N on O's site in amorphous InGaZnO4, at an O site originally bonded to Ga at 1.88 Å, Zn at 2.06 Å, Ga at 2.15 Å, In at 2.18 Å, Fermi level at the conduction band minimum, against ½N2 and ½O2 by r2SCAN (remark: a learned potential made the glass; not checked against measurements, and a related check on crystals missed; one site in one model; may include the glass's own relaxation) => formation energy in charge state -1 3.85 eV
zinc-blende gallium(III) phosphide, gallium–phosphorus divacancy, charge +2, spin 1, about Cs symmetry, nucleus: P with 3 Ga at 2.35 to 2.36 Å, 3.67 Å from the atom with the most spin, mean of 2 alike by HSE06 => Voronoi spin population of the atom 0.417 electrons, PAW-sphere s spin population of the atom 0.028 electrons, l = 1 component of the spin population in the atom's PAW sphere 0.222 electrons
Rh (metallic rhodium) [Fm-3m, no. 225], substitutional Pb on the Rh site at the maximum of the generalized stacking fault energy (GSFE) curve for 1/6[11-2] slip on the (111) plane by PBEsol on r²SCAN geometries (remark: not checked against measurements) => segregation energy at the site closest to the fault plane (negative = bound) -0.266 eV
180° polarization domain wall on (10-10) in wurtzite-structure BN, zigzag IDB*, -4% biaxial strain in the c-plane by LDA on r²SCAN+rVV10 geometries (remark: not checked against measurements) => EDW 1039.1 mJ/m²
Si (elemental silicon) [Fd-3m, no. 227], pulled along [100] under a steady isostatic pressure of 4 GPa, otherwise free to deform, stress and strain zeroed after pressurization by r2SCAN => lateral strain normal to both the tensile axis and [010] at 30% elongation -8.7 %
clean Al(111), reaction SiMe3* → SiMe2* + Me* (further dissociation; following SiMe3(NMe2) → SiMe3* + NMe2*; the grafted Si is bonded to one Al of the surface), surface cell area 1.10 nm² by r²SCAN+rVV10 => d(Si–C) at the TS (bond cleaved) 2.52 angstrom, lower bound on ν_imag at the transition state 251 cm⁻¹
O-covered Mo(110) (0.50 ML, threefold sites, 2×1), surface Mo atom (bonded to 2 O and 10 Mo, and to Cl of the adsorbate; 1.1 Å below the adsorbate-free surface's top heavy atom; one of 2 alike) beside reacted Cl2 (split into 2 × Cl (on Mo)), surface coverage 0.89 nm⁻² by PBEsol ΔSCF on r²SCAN+rVV10 geometries (remark: other products may be lower) => binding energy of the Mo 3d5/2 photoemission line (zero at the Fermi level, calibrated using one measured line) 228.30 eV, Mo 3d5/2 chemical shift referenced to the substrate's own Mo 3d5/2 line 0.40 eV
V_O defect in the interface region of a-Al2O3 on a-InGa3Zn2O8, 1.1 Å into the amorphous InGa3Zn2O8 from interface 1, total charge +1, reaction: H in the O vacancy → the vacancy + H on a nearby anion by HISS + transition-state theory with a kT/h prefactor (remark: one path at one site in one model; not checked against measurements) => lg(kf/s⁻¹), ZPE-corrected, at 125 °C -5.5, lg(kf/s⁻¹), ZPE-corrected, at 400 °C 2.3, log10(k_reverse [s⁻¹]) at 125 °C, incl. ZPE 5.4, log10(k_reverse [s⁻¹]) at 400 °C, incl. ZPE 8.7
zinc-blende gallium(III) arsenide, arsenic–gallium divacancy, charge -1, spin 1/2, about Cs symmetry, nucleus: Ga with 3 As at 2.47 Å, with the most spin by DD-PBE0 on HSE06 geometries (remark: this charge is never the stable one; the isotropic part lacks core polarization) => isotropic hf interaction constant a of ⁶⁹Ga 956 MHz, Ga-69 dipolar hyperfine constant A_dip (A∥ = A_iso + 2A_dip) 69.0 MHz
germanium-I, at 300 K within the relaxation time approximation by r²SCAN + Boltzmann transport (3- and 4-phonon and isotope scattering) => 10% accumulation frequency of the lattice thermal conductivity 0.48 THz, 50% accumulation frequency of the lattice thermal conductivity 1.6 THz, 90% accumulation frequency of the lattice thermal conductivity 4.1 THz
SiHOC(CH3)(CHC(CH3)(O)) adsorbed on Ru/Si-terminated CsCl-type RuSi(110) by r²SCAN+rVV10//rev-vdW-DF2 (remark: the same calculation in rev-vdW-DF2 missed its lab check) => formation energy (gas-phase reference states: CH4, H2O, SiH4, H2) 4.10 eV
4H-carborundum [P6_3mc, no. 186], carbon interstitial, 4H polytype, charge 0, Cs symmetry, local vibrational mode: the 2nd highest of 4, an asymmetric Si-C-Si stretch by PBEsol at r²SCAN's lattice (remark: the ground state's spin is unsure) => harm. freq. 1004 cm⁻¹
free pair of neutral helium and nickel atoms, lowest state identified, spin-unrestricted SCF by scalar-relativistic r²SCAN => net unpaired electron count at an internuclear distance of 0.25 Å 0.00, net unpaired electron count at an internuclear distance of 0.3 Å 0.00, net unpaired electron count at an internuclear distance of 0.35 Å 0.00, net unpaired electron count at an internuclear distance of 0.4 Å 0.00, net unpaired electron count at an internuclear distance of 0.45 Å 0.00, net unpaired electron count at an internuclear distance of 0.5 Å 0.00
C [Fd-3m], Pb on C's site by r²SCAN with HSE06 band edges (remark: not converged with the cell's size; such peaks were too low in GaN) => luminescence band maximum for radiative capture of an electron by the defect with charge +1 4.59 eV
a-HfO2 with an OH site density of 6.7 sites/nm², trimethylaluminium adsorbed, 1.19 nm² surface unit cell by r²SCAN+rVV10 (remark: one patch of a glass that a learned potential made) => nearest-neighbour distance from the molecule's Al to surface O 1.88 angstrom, nearest-neighbour distance from the molecule's C to surface Hf 2.78 angstrom, relative lengthening of the molecule's most elongated Al-C bond upon adsorption 4 %, Bader net charge of the adsorbate 0.06 e
lanthanum substituting for barium at the 180-degree domain wall on (100) in tetragonal BaTiO3, a and b locked to those of SrTiO3, defect with q = +1 at (0, 0, 0) (non-polar parent cell, fractional), A_wall = 65 Å² per defect, flat-wall switching path by r²SCAN on r²SCAN+rVV10 geometries (remark: not checked against measurements; the defect partly reverses its neighbours; uncorrected for its images' field, which can attract the wall) => barrier to the wall stepping through the defect in the more favorable direction 0.215 eV, barrier to the wall stepping through the defect in the less favourable direction 0.306 eV, highest overall energy barrier for domain-wall motion past the defect in the easier direction 0.313 eV, overall DW propagation barrier across the defect site (harder direction) 0.313 eV